We ran ωB97X-D3(BJ) on gaseous LaEt3 (name: triethyllanthanum) and found that its Hirshfeld charge on the La atom is 0.74 e and its Hirshfeld charge on each ethyl ligand is -0.25 e.